Computed values

When Rh3Sn in No. 221 is calculated with r2SCAN meta-GGA, the modulus of elasticity in shear is 73 GPa and the Young modulus is 197 GPa.
We ran DFT (PBE) on rhombohedral neodymium aluminate and found that its modulus of elasticity in shear is 117 GPa and its Young modulus is 290 GPa.
When Ni3AgAs2Se2 in No. 164 (no spin) is calculated with r2SCAN meta-GGA, the modulus of elasticity in shear is 20 GPa and the Young modulus is 57 GPa.
We ran r2SCAN+rVV10 on MnFeO3(OH) in P2 and found that its modulus of elasticity in shear is 110 GPa and its Young modulus is 278 GPa.
When V2Al in No. 139 is calculated with r2SCAN meta-GGA, the modulus of elasticity in shear is 89 GPa and the Young modulus is 216 GPa.
When Li4BeN2 in No. 166 is calculated with r2SCAN meta-GGA, the modulus of elasticity in shear is 51 GPa and the Young modulus is 124 GPa.
When Mn2CoZn2 in No. 139 is calculated with r2SCAN meta-GGA, the modulus of elasticity in shear is 67 GPa and the Young modulus is 169 GPa.
When NaLuF4 in P1 is calculated with r2SCAN meta-GGA, the modulus of elasticity in shear is 49 GPa and the Young modulus is 124 GPa.